Computed values

B1 C1 Re4 Si2 Y2 (C2/m) | PBEsol | density 10.63 g/cm³ | mean distance to the nearest neighbour 2.220 Å | lattice constant a 10.89 Å | lattice constant b 3.960 Å | lattice constant c 7.260 Å | β of the conventional cell 90.84 °
C2 Si1 W1 (P-4m2) | PBEsol | density 8.361 g/cm³ | mean distance to the nearest neighbour 1.941 Å | mean distance from Si to its 4 nearest neighbours 1.910 Å | mean distance from W to its 4 nearest neighbours 2.031 Å
C1 Ge1 O1 S1 Si1 (Cc) | PBE | density 3.079 g/cm³ | mean distance to the nearest neighbour 1.828 Å | lattice constant a 9.611 Å | lattice constant b 6.376 Å | lattice constant c 5.666 Å | β of the conventional cell 92.45 °
Au1 Cu3 Sn4 (P-3m1) | PBE | density 8.772 g/cm³ | mean distance to the nearest neighbour 2.652 Å | lattice constant a 4.255 Å | lattice constant c 10.41 Å | mean distance from Cu to its 8 nearest neighbours 2.708 Å | mean distance from Au to its 8 nearest neighbours 2.825 Å
Ge1 Pd1 Pt7 Si7 (P1) | PBEsol | density 12.04 g/cm³ | mean distance to the nearest neighbour 2.428 Å | lattice constant a 5.599 Å | lattice constant b 5.953 Å | lattice constant c 7.205 Å | mean distance from Pt to its 10 nearest neighbours 2.672 Å
Al2 As4 Ga3 P1 (Cm) | LDA | density 4.535 g/cm³ | mean distance to the nearest neighbour 2.399 Å | lattice constant a 13.09 Å | lattice constant b 3.948 Å | lattice constant c 9.668 Å | β of the conventional cell 119.5 °
C6 Nb2 Ta1 W5 (Pm) | PBEsol | density 14.08 g/cm³ | mean distance to the nearest neighbour 2.147 Å | lattice constant a 5.250 Å | lattice constant b 3.033 Å | lattice constant c 10.21 Å | β of the conventional cell 99.83 °
As2 Nb1 Sb2 Ta1 (Cm) | PBEsol | density 9.270 g/cm³ | mean distance to the nearest neighbour 2.703 Å | lattice constant a 9.831 Å | lattice constant b 3.488 Å | lattice constant c 14.05 Å | β of the conventional cell 97.03 °